Within PBEsol, Li3Sb [Fm-3m] (+1.6% biaxial strain in the (001) plane) is found to have a CBM effective mass of 0.37 m_e. BeZnS2 [#156] was studied in PBEsol, where its CBM effective mass equals 0.50 m_e. Within PBEsol, PbGeSeTe [#160] is found to have a CBM effective mass of 0.14 m_e. Within PBE, 3C-SiC [F-43m] (+2% uniaxial strain along [001], other dimensions held) is found to have a CBM effective mass of 0.30 m_e. In the lab, unstrained SiC (zincblende, F-43m) shows an electron mass of 0.31 m_e. indium monoiodide [#63] was studied in MS2, where its CBM effective mass equals 0.22 m_e. ordered Sn0.5Si0.5O2 [#109] was studied in LDA, where its CBM effective mass equals 0.30 m_e. Within PBEsol, ordered In0.25Ga0.25Al0.5N [#111] is found to have a CBM effective mass of 0.21 m_e. T2-MgAl2C2 [#164] was studied in PBE, where its CBM effective mass equals 0.36 m_e. antifluorite disodium oxide (at 5 GPa) was studied in WC, where its CBM effective mass equals 0.34 m_e. BaAlGeH [#156] was studied in BLYP, where its CBM effective mass equals 0.35 m_e. Within PBEsol, ordered Sc0.5In0.5N [#115] (-1% biaxial strain in the (001) plane) is found to have a CBM effective mass of 0.27 m_e. ScGaAl2N4 [P4mm] was studied in PBEsol (remark: doubtful), where its CBM effective mass equals 0.22 m_e. Within GLLB-SC, rock salt caesium fluoride [#225] (at 2 GPa) is found to have a CBM effective mass of 0.60 m_e. Within LAK, wurtzite aluminium nitride [#186] (-2% biaxial strain in the (0001) plane) is found to have a CBM effective mass of 0.33 m_e. Li2CN2 [I4/mmm] (at 3 GPa) was studied in PBEsol, where its CBM effective mass equals 0.71 m_e. cristobalite-type boron orthophosphate (+1.5% biaxial strain in the (001) plane) was studied in r2SCAN, where its CBM effective mass equals 0.56 m_e.